Simulation summary

YLuTi2O7 [C2]
functional: LMBJ
remark: doubtful
average electron effective mass: 4.20 m0

β-Y2Si2O7 [C2/m], at 3 GPa
functional: MGGAC
average electron effective mass: 0.57 m0

C₃H₉ClSn [P2₁/m, monoclinic]
functional: HSE06+D3
average electron effective mass: 0.56 m0

PbCaSeS [P4mm, tetragonal]
functional: HISS
average electron effective mass: 0.16 m0